Simulation summary

Formula & Space group & Theory & Result \\
\hline
monoclinic ZnIn$_2$SeS$_3$ & P2/m & r2SCAN+rVV10 & number of 3d electrons per zinc atom in filled states 10; occupied Zn 3d band center relative to the valence band maximum -6.07 eV; number of 5s electrons per indium atom in filled states 0.9; occupied In 5s band center relative to the valence band maximum -6.26 eV; number of 5p electrons per indium atom in filled states 1.5; number of 4p electrons per selenium atom in filled states 4.8 \\
monoclinic Li$_2$MgUS$_4$ & P2/m & DFT-r2SCAN & number of 6d electrons per uranium atom in filled states 2.4; number of 5f electrons per uranium atom in filled states 2.9; occupied U 5f band center relative to the valence band maximum -1.18 eV; number of 3p electrons per sulfur atom in filled states 4.9; occupied S 3p band center relative to the valence band maximum -3.30 eV \\
triclinic C$_9$H$_{10}$NO$_{12}$Tb & P$\bar{1}$ & r2SCAN+rVV10 & number of 2p electrons per nitrogen atom in filled states 3.3; occupied N 2p band center relative to the valence band maximum -3.58 eV; number of 1s electrons per hydrogen atom in filled states 0.4; occupied H 1s band center relative to the valence band maximum -6.40 eV; number of 5d electrons per terbium atom in filled states 1.2; occupied Tb 5d band center relative to the valence band maximum -3.55 eV \\
KCrP4O12 & C2/m & r2SCAN+U & number of 3p electrons per potassium atom in filled states 6.0; occupied K 3p band center relative to the valence band maximum -10.97 eV; number of 3d electrons per chromium atom in filled states 4.0; occupied Cr 3d band center relative to the valence band maximum -2.24 eV; number of 3p electrons per phosphorus atom in filled states 1.1; occupied P 3p band center relative to the valence band maximum -6.20 eV \\
tetragonal Rh$_3$AuGa$_2$ & P4/mmm & DFT-r2SCAN & number of 4d electrons per rhodium atom in filled states 8.4; band center ε_4d − E$_F$ of occupied Rh states -2.42 eV; number of 5d electrons per gold atom in filled states 9.7; band center ε_5d − E$_F$ of occupied Au states -4.02 eV; number of 4s electrons per gallium atom in filled states 1.0; band center ε_4s − E$_F$ of occupied Ga states -7.65 eV \\
monoclinic Hf$_2$Nb$_4$In$_3$C$_3$ & C2/c & DFT-r2SCAN & number of 5d electrons per hafnium atom in filled states 3.0; band center ε_5d − E$_F$ of occupied Hf states -3.13 eV; number of 4d electrons per niobium atom in filled states 4.1; band center ε_4d − E$_F$ of occupied Nb states -3.08 eV; number of 5s electrons per indium atom in filled states 1.1; band center ε_5s − E$_F$ of occupied In states -5.93 eV \\
orthorhombic Pd$_2$RhGe & Fmmm & DFT-r2SCAN & number of 4d electrons per palladium atom in filled states 9.3; band center ε_4d − E$_F$ of occupied Pd states -3.17 eV; number of 4d electrons per rhodium atom in filled states 8.4; band center ε_4d − E$_F$ of occupied Rh states -2.44 eV; number of 4s electrons per germanium atom in filled states 1.4; band center ε_4s − E$_F$ of occupied Ge states -9.38 eV \\
monoclinic Lu$_2$Te$_4$O$_{11}$ & C2/c & DFT-r2SCAN & number of 5d electrons per lutetium atom in filled states 1.1; occupied Lu 5d band center relative to the valence band maximum -3.46 eV; number of 4f electrons per lutetium atom in filled states 14; occupied Lu 4f band center relative to the valence band maximum -2.19 eV; number of 5s electrons per tellurium atom in filled states 1.3; occupied Te 5s band center relative to the valence band maximum -8.17 eV \\
orthorhombic Ni$_5$MnO$_4$(BO$_3$)$_2$ & Pmc2$_1$ & r2SCAN+U & number of 3d electrons per nickel atom in filled states 8.2; band center ε_3d − E$_F$ of occupied Ni states -3.40 eV; number of 3d electrons per manganese atom in filled states 4.9; band center ε_3d − E$_F$ of occupied Mn states -4.59 eV; number of 2p electrons per boron atom in filled states 1.0; band center ε_2p − E$_F$ of occupied B states -6.15 eV \\
hexagonal LaNiIn & P$\bar{6}$2m & DFT-r2SCAN & number of 5s electrons per indium atom in filled states 1.2; band center ε_5s − E$_F$ of occupied In states -5.59 eV; number of 5p electrons per indium atom in filled states 2.1; band center ε_5p − E$_F$ of occupied In states -2.22 eV \\
tetragonal Ag$_2$S & P4/nmm & DFT-r2SCAN & number of 4d electrons per silver atom in filled states 9.8; occupied Ag 4d band center relative to the valence band maximum -3.93 eV; number of 3p electrons per sulfur atom in filled states 4.9; occupied S 3p band center relative to the valence band maximum -3.23 eV \\
Ba3Lu2IrO9 & P-3m1 & DFT-r2SCAN & number of 5d electrons per iridium atom in filled states 6.0; occupied Ir 5d band center relative to the valence band maximum -4.98 eV; number of 2p electrons per oxygen atom in filled states 5.0; occupied O 2p band center relative to the valence band maximum -2.18 eV \\
C13H22O5 & P-1 & r2SCAN+rVV10 & number of 2p electrons per carbon atom in filled states 2.8; occupied C 2p band center relative to the valence band maximum -4.64 eV; number of 1s electrons per hydrogen atom in filled states 0.7; occupied H 1s band center relative to the valence band maximum -4.70 eV; number of 2p electrons per oxygen atom in filled states 4.5; occupied O 2p band center relative to the valence band maximum -3.49 eV \\
monoclinic Cs$_2$TlPb$_2$F$_7$ & C2/m & DFT-r2SCAN & number of 6s electrons per lead atom in filled states 1.8; occupied Pb 6s band center relative to the valence band maximum -5.15 eV; number of 6p electrons per lead atom in filled states 0.8; occupied Pb 6p band center relative to the valence band maximum -4.02 eV; number of 2p electrons per fluorine atom in filled states 5.7; occupied F 2p band center relative to the valence band maximum -3.14 eV \\
orthorhombic LaAc$_3$N$_4$ & Cmmm & DFT-r2SCAN & number of 5f electrons per actinium atom in filled states 0.4; band center ε_5f − E$_F$ of occupied Ac states -2.38 eV; number of 2p electrons per nitrogen atom in filled states 4.0; band center ε_2p − E$_F$ of occupied N states -1.50 eV \\
NbCrP & Pnma & DFT-r2SCAN & number of 4d electrons per niobium atom in filled states 4.4; band center ε_4d − E$_F$ of occupied Nb states -3.00 eV; number of 3d electrons per chromium atom in filled states 5.3; band center ε_3d − E$_F$ of occupied Cr states -2.11 eV; number of 3p electrons per phosphorus atom in filled states 3.6; band center ε_3p − E$_F$ of occupied P states -5.22 eV \\
cubic ErPdCu$_4$ & F$\bar{4}$3m & DFT-r2SCAN & number of 5d electrons per erbium atom in filled states 2.4; band center ε_5d − E$_F$ of occupied Er states -2.94 eV; number of 4d electrons per palladium atom in filled states 9.4; band center ε_4d − E$_F$ of occupied Pd states -2.83 eV; number of 3d electrons per copper atom in filled states 9.7; band center ε_3d − E$_F$ of occupied Cu states -3.24 eV \\
triclinic CH$_6$Br$_3$MnP & P1 & r2SCAN+rVV10 & number of 3d electrons per manganese atom in filled states 5.3; occupied Mn 3d band center relative to the valence band maximum -2.33 eV; number of 2p electrons per carbon atom in filled states 3.6; number of 3p electrons per phosphorus atom in filled states 2.9; number of 1s electrons per hydrogen atom in filled states 0.7; occupied H 1s band center relative to the valence band maximum -6.39 eV \\
tetragonal Nb$_5$Pd$_4$Pt & P4/mmm & DFT-r2SCAN & number of 4d electrons per niobium atom in filled states 4.2; band center ε_4d − E$_F$ of occupied Nb states -2.27 eV; number of 4d electrons per palladium atom in filled states 9.1; band center ε_4d − E$_F$ of occupied Pd states -3.72 eV; number of 5d electrons per platinum atom in filled states 8.8; band center ε_5d − E$_F$ of occupied Pt states -4.23 eV \\
tetragonal LaNb$_2$Ge$_2$ & I4/mmm & DFT-r2SCAN & number of 4s electrons per germanium atom in filled states 1.3; band center ε_4s − E$_F$ of occupied Ge states -8.91 eV; number of 4p electrons per germanium atom in filled states 2.9; band center ε_4p − E$_F$ of occupied Ge states -2.82 eV \\
monoclinic RbKFeCl$_4$ & P2$_1$ & r2SCAN+U+rVV10 & number of 4p electrons per rubidium atom in filled states 6.0; occupied Rb 4p band center relative to the valence band maximum -9.88 eV; number of 3p electrons per potassium atom in filled states 6.0; occupied K 3p band center relative to the valence band maximum -12.58 eV; number of 3d electrons per iron atom in filled states 6.2; occupied Fe 3d band center relative to the valence band maximum -3.65 eV \\
triclinic ScZr$_3$Nb & P$\bar{1}$ & DFT-r2SCAN & number of 3d electrons per scandium atom in filled states 1.8; band center ε_3d − E$_F$ of occupied Sc states -1.12 eV; number of 4d electrons per zirconium atom in filled states 3.1; band center ε_4d − E$_F$ of occupied Zr states -1.46 eV; number of 4d electrons per niobium atom in filled states 4.3; band center ε_4d − E$_F$ of occupied Nb states -1.65 eV \\
orthorhombic K$_2$AgPbCl$_5$ & Cmc2$_1$ & r2SCAN+rVV10 & number of 6p electrons per lead atom in filled states 1.3; number of 3p electrons per chlorine atom in filled states 5.6; occupied Cl 3p band center relative to the valence band maximum -2.39 eV \\
tetragonal HfPdGa$_5$ & P4/mmm & DFT-r2SCAN & number of 5d electrons per hafnium atom in filled states 3.3; band center ε_5d − E$_F$ of occupied Hf states -3.27 eV; number of 4d electrons per palladium atom in filled states 9.2; band center ε_4d − E$_F$ of occupied Pd states -4.66 eV; number of 4s electrons per gallium atom in filled states 1.1; band center ε_4s − E$_F$ of occupied Ga states -7.05 eV \\
tetragonal Ba$_2$CuAg$_3$Sb$_4$ & P$\bar{4}$m2 & r2SCAN+rVV10 & number of 5p electrons per barium atom in filled states 6.0; band center ε_5p − E$_F$ of occupied Ba states -13.74 eV; number of 3d electrons per copper atom in filled states 9.8; band center ε_3d − E$_F$ of occupied Cu states -2.54 eV; number of 4d electrons per silver atom in filled states 9.8; band center ε_4d − E$_F$ of occupied Ag states -5.12 eV \\
BaZnOSe & Cmcm & DFT-r2SCAN & number of 5p electrons per barium atom in filled states 5.9; occupied Ba 5p band center relative to the valence band maximum -12.26 eV; number of 3d electrons per zinc atom in filled states 9.9; occupied Zn 3d band center relative to the valence band maximum -6.12 eV; number of 2p electrons per oxygen atom in filled states 5.4; occupied O 2p band center relative to the valence band maximum -2.51 eV \\
bromapatite (Ca$_5$(PO$_4$)$_3$Br) & - & DFT-r2SCAN & number of 3p electrons per phosphorus atom in filled states 1.0; occupied P 3p band center relative to the valence band maximum -5.25 eV; number of 2p electrons per oxygen atom in filled states 5.2; occupied O 2p band center relative to the valence band maximum -2.95 eV; number of 4p electrons per bromine atom in filled states 5.7; occupied Br 4p band center relative to the valence band maximum -1.86 eV \\
orthorhombic BaAlBi$_2$ & Cmcm & r2SCAN+rVV10 & number of 5p electrons per barium atom in filled states 6.0; band center ε_5p − E$_F$ of occupied Ba states -14.40 eV; number of 3p electrons per aluminum atom in filled states 2.1; number of 6s electrons per bismuth atom in filled states 1.7; band center ε_6s − E$_F$ of occupied Bi states -10.98 eV; number of 6p electrons per bismuth atom in filled states 3.8 \\
rhombohedral PbEu$_2$I$_6$ & R$\bar{3}$m & r2SCAN+rVV10 & number of 6s electrons per lead atom in filled states 2.0; occupied Pb 6s band center relative to the valence band maximum -9.03 eV; number of 6p electrons per lead atom in filled states 1.6; number of 5d electrons per europium atom in filled states 1.3; number of 4f electrons per europium atom in filled states 7.0; occupied Eu 4f band center relative to the valence band maximum -0.13 eV \\
monoclinic Ag$_3$F$_5$ & C2/m & DFT-r2SCAN & number of 4d electrons per silver atom in filled states 9.5; band center ε_4d − E$_F$ of occupied Ag states -2.40 eV; number of 2p electrons per fluorine atom in filled states 5.7; band center ε_2p − E$_F$ of occupied F states -4.11 eV \\
triclinic Ba$_2$MgFe$_2$B$_2$P$_4$O$_{18}$ & P1 & r2SCAN+U & number of 5p electrons per barium atom in filled states 6.0; occupied Ba 5p band center relative to the valence band maximum -12.31 eV; number of 3d electrons per iron atom in filled states 6.1; occupied Fe 3d band center relative to the valence band maximum -3.38 eV; number of 2p electrons per boron atom in filled states 1.1; occupied B 2p band center relative to the valence band maximum -7.98 eV \\
orthorhombic Pb(SCN)Cl & Pnma & DFT-r2SCAN & number of 2p electrons per nitrogen atom in filled states 3.7; occupied N 2p band center relative to the valence band maximum -3.35 eV; number of 3p electrons per sulfur atom in filled states 4.2; occupied S 3p band center relative to the valence band maximum -2.29 eV; number of 3p electrons per chlorine atom in filled states 5.5; occupied Cl 3p band center relative to the valence band maximum -2.04 eV \\